Task: estimate the hybrid DFT (HSE06) result for the Ca3NiMnO6(02-21) surface in R-3c, No. 167 (O termination above CaNiO (out of CaNiO2) and O, from the bulk band edges).
Answer: valence band maximum below the vacuum level 6.24 eV

Q: What does hybrid DFT (HSE06) give for the CaNiP2O7(100) surface in P-1, No. 2 (O termination above O and O, from the bulk band edges)?
A: The valence band maximum below the vacuum level is 8.12 eV.

Q: What does hybrid DFT (HSE06) give for the delafossite CuScO2(01-12) surface in R-3m, No. 166 (O termination above CuSc, from the bulk band edges)?
A: The valence band maximum below the vacuum level is 5.50 eV.

Task: estimate the DFT (r2SCAN) result for the BaUSi2O8(010) surface in Cmcm, No. 63 (O termination above Ba, from the bulk band edges).
Answer: valence band maximum below the vacuum level 6.84 eV

Task: estimate the r2SCAN+rVV10 result for the C6H12ClCuNO5(010) surface in Cc, No. 9 (H termination above Cl, O, CuCH2, H, OH, N, O, C, C and C2H2, from the bulk band edges).
Answer: valence band maximum below the vacuum level 6.79 eV

Q: What does hybrid DFT (HSE06) give for the BaMn(CO3)2(10-14) surface in R-3, No. 148 (O termination above O and O, from the bulk band edges)?
A: The valence band maximum below the vacuum level is 5.94 eV.

Task: estimate the hybrid DFT (HSE06) result for the Mg3NF3(100) surface in Pm-3m, No. 221 (MgF2 termination above Mg2NF, from the bulk band edges).
Answer: valence band maximum below the vacuum level 5.24 eV

Q: What does DFT (r2SCAN) give for the (110) surface of AgSiF5 in C2/c (ending in F over Ag, from the bulk band edges)?
A: The valence band maximum below the vacuum level is 7.43 eV.

Q: What does hybrid DFT (HSE06) give for the HgGa4P4Se(0001) surface in R3m, No. 160 (a half-occupied layer of Hg termination above Se, from the bulk band edges)?
A: The valence band maximum below the vacuum level is 5.23 eV.

Task: estimate the DFT (r2SCAN) result for the (100) surface of Y2MoO6 in P42/mnm (ending in O over 2 O, from the bulk band edges).
Answer: valence band maximum below the vacuum level 7.51 eV

Task: estimate the r2SCAN+rVV10 result for the InSiSe3(0001) surface in P-31m, No. 162 (3 Se termination above Si, from the bulk band edges).
Answer: valence band maximum below the vacuum level 6.08 eV

Task: estimate the DFT (r2SCAN) result for the SrCaSi(101) surface in Pnma, No. 62 (SrSi termination above Sr, from the bulk band edges).
Answer: valence band maximum below the vacuum level 2.95 eV

Q: What does DFT (r2SCAN) give for the marcasite-type OsAs2(101) surface (As termination above Os, from the bulk band edges)?
A: The valence band maximum below the vacuum level is 5.03 eV.

Q: What does hybrid DFT (HSE06) give for the (100) surface of MgNb2O6 in P42/mnm (ending in 3 O over MgNb2, from the bulk band edges)?
A: The valence band maximum below the vacuum level is 8.72 eV.

Task: estimate the hybrid DFT (HSE06) result for the Ag2Al2Te3S(110) surface in C2, No. 5 (S termination above Al, from the bulk band edges).
Answer: valence band maximum below the vacuum level 5.89 eV

Task: estimate the hybrid DFT (HSE06) result for the beta-ZnP2(110) surface (2 Zn termination above ZnP, from the bulk band edges).
Answer: valence band maximum below the vacuum level 4.80 eV

Q: What does hybrid DFT (HSE06) give for the (10-11) surface of K3Mo2Br9 in P63/m (ending in Br over K, from the bulk band edges)?
A: The valence band maximum below the vacuum level is 6.22 eV.

Q: What does DFT (r2SCAN) give for the Mg3Nb6O11(0001) surface in P-3m1, No. 164 (a half-occupied layer of Mg termination above Mg and 3 O, from the bulk band edges)?
A: The valence band maximum below the vacuum level is 3.33 eV.

Task: estimate the hybrid DFT (HSE06) result for the La3YO6(14-50) surface in R-3, No. 148 (O termination above LaO, from the bulk band edges).
Answer: valence band maximum below the vacuum level 5.18 eV

Q: What does DFT (r2SCAN) give for the La2ScCrS6(10-1) surface in P21/c, No. 14 (S termination above S and S, from the bulk band edges)?
A: The valence band maximum below the vacuum level is 5.81 eV.

Q: What does hybrid DFT (HSE06) give for the (001) surface of I-Cu2WS4 in I-42m (ending in 2 S over Cu2W, from the bulk band edges)?
A: The valence band maximum below the vacuum level is 6.31 eV.

Q: What does r2SCAN+rVV10 give for the MgGa2SnAs4(101) surface in I-42m, No. 121 (As termination above Ga, As and Mg, from the bulk band edges)?
A: The valence band maximum below the vacuum level is 5.36 eV.

Task: estimate the hybrid DFT (HSE06) result for the ZnGa2GeN4(101) surface in I-42m, No. 121 (a half-occupied layer of Zn termination above N, from the bulk band edges).
Answer: valence band maximum below the vacuum level 6.45 eV

Q: What does hybrid DFT (HSE06) give for the CsZn2HP2O8(110) surface in Cmce, No. 64 (O (out of PO) termination above O, P (out of PO) and O, from the bulk band edges)?
A: The valence band maximum below the vacuum level is 8.64 eV.

Q: What does DFT (r2SCAN) give for the (110) surface of Ba2ZnGe2OS6 in P-421m (ending in half a plane of Zn over 2 S, from the bulk band edges)?
A: The valence band maximum below the vacuum level is 5.99 eV.

Task: estimate the hybrid DFT (HSE06) result for the (010) surface of ScGa3N4 in Cm (ending in ScGa3N4 over ScGa3N4, from the bulk band edges).
Answer: valence band maximum below the vacuum level 5.72 eV

Task: estimate the DFT (r2SCAN) result for the Lu3CuO6(012) surface in P-1, No. 2 (O termination above O and LuO, from the bulk band edges).
Answer: valence band maximum below the vacuum level 6.38 eV

Task: estimate the hybrid DFT (HSE06) result for the Sr2PbO4-type Mn2GeO4(111) surface (2 O termination above MnO, from the bulk band edges).
Answer: valence band maximum below the vacuum level 5.16 eV

Task: estimate the r2SCAN+U result for the FeCrF5(1-13) surface in P-1, No. 2 (F termination above FeCrF3, from the bulk band edges).
Answer: valence band maximum below the vacuum level 6.32 eV

Task: estimate the DFT (r2SCAN) result for the Sr3Cu2Sc2O5S2(103) surface in I4/mmm, No. 139 (a half-occupied layer of Sr termination above S, from the bulk band edges).
Answer: valence band maximum below the vacuum level 3.56 eV

Task: estimate the r2SCAN+rVV10 result for the Dy2CdS4(111) surface in Fd-3m, No. 227 (a half-occupied layer of Dy termination above Cd, from the bulk band edges) (remark: 4f levels left out).
Answer: valence band maximum below the vacuum level 4.98 eV

Task: estimate the hybrid DFT (HSE06) result for the (201) surface of Mg7NiO8 in P4/mmm (ending in half a plane of Mg2O2 over Mg2O2 and MgNiO2, from the bulk band edges).
Answer: valence band maximum below the vacuum level 5.78 eV